formula & case & theory & remark & initial-state O 1s core-level shift (CLS) from the mean O binding energy in the defect-free film [eV] & initial-state chemical shift of the O 1s XPS binding energy from the same atom's defect-free value [eV] \\
\hline
amorphous form of InGaZnO4 & O atom (bonded to 3 In and 1 Ga; 3.70 Å from the defect) at interstitial H (charge -1; as a hydroxyl; nearest metals Ga at 2.4 Å, Ga at 2.5 Å, Ga at 2.7 Å, In at 2.8 Å and Ga at 2.9 Å) & r²SCAN & not checked against measurements; a learned potential made the glass; it may ionize in a larger cell; metals trap two of the electrons, and in HSE06 such forms are almost never as stable as charge +1; without the cell's charged background, about 0.2 eV higher per unit of positive charge; with the core hole its sign may differ & 0.26 & 0.06 \\